Simulation summary

clean Si(001)-2×1, with its top layer of Ge, reaction Bi (adatom) + Ge (top layer) → Bi (top layer) + Ge (adatom) (incorporation of an adatom), 2.36 nm² cell by r²SCAN+rVV10 → Hirshfeld charge of the Bi atom (as an adatom) 0.18 e, Hirshfeld charge of the Bi atom (in the top layer) 0.13 e